Computed values

monoclinic Rh₃Sn₄ (No. 12) / r2SCAN+rVV10 (remark: doubtful: it includes the strain energy of another functional's geometry) / enthalpy of formation: -0.46 eV/atom
Ga2AlNP2 (I-4m2) / r2SCAN meta-GGA / enthalpy of formation: -0.43 eV/atom